First-principles data

With DFT-HSE06, we obtain for the H_i-Sr_La complex in rhombohedral LaAlO3 (R-3c) (in its lowest form at each charge) (remark: rough, as the host's stress is far from linear; the pair may not be bound; depends on the cell's size; not checked against measurements) a shift per unit pressure of the (0/-2) defect level measured from the valence band edge, ET − EV of 12 meV/GPa and a d[EC − ε(0/-2)]/dP of -22 meV/GPa. With DFT-HSE06, we obtain for the V_Ge-Hf_Ge complex in alpha-quartz GeO2 (in its lowest form at each charge) (remark: depends on the cell's size; not checked against measurements) a shift per unit pressure of the (0/-1) defect level measured from the valence band edge, ET − EV of 136 meV/GPa and a d[EC − ε(0/-1)]/dP of -80 meV/GPa. With DFT-HSE06, we obtain for the Zr_Si-S_O complex in alpha-quartz SiO2 (P3221) (in its lowest form at each charge) (remark: depends on the cell's size; not checked against measurements) a shift per unit pressure of the (+2/+1) defect level measured from the valence band edge, ET − EV of 69 meV/GPa and a d[EC − ε(+2/+1)]/dP of 36 meV/GPa.